Calculated properties

HSE06 ΔSCF on r2SCAN geometries predicts that an In atom (neighbours O at 2.09, 2.09, 2.12, 2.13 and 2.29 Å; nearest metal Zn at 3.00 Å) in amorphous InGaZnO4 of low density (5.53 g/cm³) (defect-free, quenched sample 1) (remark: not checked against measurements; a learned potential made the glass) has an In 3d core-level binding energy shift relative to the In average in the defect-free film of 0.19 eV.

HSE06 ΔSCF on r2SCAN geometries predicts that an In atom (neighbours O at 2.05, 2.07, 2.13 and 2.14 Å; H at 2.00 Å; nearest metal In at 3.30 Å; 2.0 Å from the defect) at interstitial H (charge -1; as H on metal; nearest metals In at 2.0 Å, In at 2.0 Å, In at 2.3 Å, Zn at 3.0 Å and Zn at 3.0 Å) in amorphous InGaZnO_x (In/Ga/Zn molar ratio 4/2/3) (remark: not checked against measurements; a learned potential made the glass; usually not the lowest form at this charge; includes a lasting rearrangement of the glass; without the cell's charged background, about 0.2 eV higher per unit of positive charge) has an In 3d core-level binding energy shift relative to the In average in the defect-free film of -0.10 eV.

HSE06 ΔSCF on r2SCAN geometries gives the Pb_In defect in bixbyite In2O3 (Ia-3, cubic) (charge +1, on the In site with 6 O at 2.13 to 2.23 Å, atom: In with 6 O at 2.11 to 2.26 Å, 3.4 Å from the defect) (remark: such values missed their lab check, which had only other elements) an In 3d XPS chemical shift vs. the equivalent site in the defect-free crystal of 0.42 eV and an In 3d core-level binding energy shift relative to the average over In sites in the perfect crystal of 0.44 eV.

LAK ΔSCF on r2SCAN geometries gives an In atom (with a share of the trapped electrons; neighbours O at 2.10, 2.12, 2.20, 2.30 and 2.39 Å; nearest metal In at 3.15 Å; 2.09 Å from the defect) at an O vacancy (charge 0; the missing O was bonded to 3 In; nearest metals In at 1.7 Å, In at 2.1 Å, In at 2.1 Å, In at 3.1 Å and In at 3.6 Å) in amorphous InGaZnO_x (In/Ga/Zn molar ratio 10/1/1) (remark: not checked against measurements; a learned potential made the glass) an In 3d core-level binding energy shift relative to the In average in the defect-free film of -0.01 eV.

HSE06 ΔSCF on r2SCAN geometries gives an In atom (neighbours O at 2.03, 2.04, 2.08 and 2.12 Å; nearest metal In at 3.22 Å; 2.35 Å from the defect) at an O vacancy (charge +2; the missing O was bonded to 4 In; nearest metals In at 2.4 Å, Ga at 2.4 Å, In at 2.6 Å, In at 2.7 Å and In at 2.7 Å) in amorphous In-Ga-Zn oxide (In:Ga:Zn = 3:1:1) (remark: not checked against measurements; a learned potential made the glass; the structure isn't a minimum in HSE06; without the cell's charged background, about 0.2 eV higher per unit of positive charge) an In 3d core-level binding energy shift relative to the In average in the defect-free film of 0.87 eV.

HSE06 ΔSCF on r2SCAN geometries gives the metal atom (of those within 4 Å) whose 1s level changes most at an O vacancy (charge +2) in amorphous InGaZnO_x (In/Ga/Zn molar ratio 3/1/2) (remark: not checked against measurements; a learned potential made the glass; without the cell's charged background, about 0.2 eV higher per unit of positive charge; some sites include a lasting rearrangement of the glass) a mean shift in In 3d core-electron binding energy (ΔCEBE) across 12 sites where the atom is indium, measured from that element's average in the defect-free film of 0.54 eV, a minimum In 3d core-level binding-energy shift over 12 In sites (relative to the In mean in the defect-free film) of -0.01 eV, a maximum ΔEB(In 3d) over 12 In-occupied sites, referenced to the mean for In in the defect-free film of 0.98 eV, a mean In 3d core-level binding-energy shift over the 4 sites bonded to 4 O (relative to the In mean in the defect-free film) of 0.73 eV, a mean In 3d core-level binding-energy shift over the 8 sites bonded to 5 O (relative to the In mean in the defect-free film) of 0.45 eV and a mean shift in Zn 2p core-electron binding energy (ΔCEBE) across 9 sites where the atom is zinc, measured from that element's average in the defect-free film of 0.64 eV.

r2SCAN ΔSCF gives an In atom (with a share of the trapped electrons; neighbours O at 2.16, 2.18, 2.23 and 2.32 Å; nearest metal In at 2.94 Å; 2.05 Å from the defect) at an O vacancy (charge 0; the missing O was bonded to 4 In; nearest metals In at 1.7 Å, In at 2.1 Å, In at 2.5 Å, In at 2.6 Å and Ga at 3.8 Å) in In-Ga-O in the amorphous phase (In:Ga at. ratio 1:1) (remark: not checked against measurements; a learned potential made the glass; includes a lasting rearrangement of the glass) an In 3d core-level binding energy shift relative to the In average in the defect-free film of -0.45 eV.

LAK ΔSCF on r2SCAN geometries predicts that a metal with a share of the trapped electrons at an O vacancy holding one H (charge -1; with two electrons trapped on metals) in In-Ga-O in the amorphous phase (In:Ga at. ratio 2:1) (remark: not checked against measurements; a learned potential made the glass; without the cell's charged background, about 0.2 eV higher per unit of positive charge; some sites may ionize in a larger cell; most sites are probably less stable than at charge +1) has a mean shift in In 3d core-electron binding energy (ΔCEBE) across 5 sites where the atom is indium, measured from that element's average in the defect-free film of -0.35 eV, a minimum In 3d core-level binding-energy shift over 5 In sites (relative to the In mean in the defect-free film) of -0.67 eV and a maximum ΔEB(In 3d) over 5 In-occupied sites, referenced to the mean for In in the defect-free film of -0.13 eV.

HSE06 ΔSCF on r2SCAN geometries predicts that an In atom (with a share of the trapped electrons; neighbours O at 2.08, 2.22, 2.28 and 2.59 Å; nearest metal In at 2.84 Å; 2.0 Å from the defect) at an O vacancy (charge 0; the missing O was bonded to 3 In and 1 Ga; nearest metals In at 2.0 Å, In at 2.1 Å, In at 2.3 Å, Ga at 2.6 Å and In at 3.5 Å) in amorphous InGaZnO_x (In/Ga/Zn molar ratio 5/1/3) (remark: not checked against measurements; a learned potential made the glass; it may ionize in a larger cell) has an In 3d core-level binding energy shift relative to the In average in the defect-free film of -0.47 eV.

LAK ΔSCF on r2SCAN geometries predicts that an In atom (with a share of the trapped electrons; neighbours O at 2.10, 2.10 and 2.13 Å; nearest metal In at 2.86 Å; 1.85 Å from the defect) at an O vacancy (charge 0; the missing O was bonded to 2 In and 2 Zn; nearest metals Zn at 1.7 Å, In at 1.8 Å, In at 2.0 Å, Zn at 2.4 Å and Zn at 3.1 Å) in amorphous InGaZnO_x (In/Ga/Zn molar ratio 5/1/6) (remark: not checked against measurements; a learned potential made the glass) has an In 3d core-level binding energy shift relative to the In average in the defect-free film of -0.05 eV.

HSE06 ΔSCF on r2SCAN geometries gives an In atom (with a share of the trapped electrons; neighbours O at 2.07, 2.15 and 2.42 Å; nearest metal Zn at 2.80 Å; 2.72 Å from the defect) at interstitial H (charge -1; as a hydroxyl; nearest metals Zn at 2.5 Å, Zn at 2.6 Å, In at 2.7 Å, In at 2.8 Å and Zn at 2.9 Å) in amorphous InGaZnO_x (In/Ga/Zn molar ratio 1/1/4) (remark: not checked against measurements; a learned potential made the glass; it may ionize in a larger cell; metals trap two of the electrons, and in HSE06 such forms are almost never as stable as charge +1; without the cell's charged background, about 0.2 eV higher per unit of positive charge) an In 3d core-level binding energy shift relative to the In average in the defect-free film of -0.56 eV.

r2SCAN ΔSCF gives an In atom (with a share of the trapped electrons; neighbours O at 2.08, 2.09, 2.24 and 2.29 Å; nearest metal Zn at 2.58 Å; 1.68 Å from the defect) at an O vacancy (charge 0; the missing O was bonded to 3 In and 1 Zn; nearest metals In at 1.7 Å, Zn at 1.8 Å, In at 2.2 Å, In at 3.0 Å and In at 3.3 Å) in In-Zn-O in the amorphous phase (In:Zn at. ratio 2:1) (remark: not checked against measurements; a learned potential made the glass; it may ionize in a larger cell) an In 3d core-level binding energy shift relative to the In average in the defect-free film of -0.94 eV.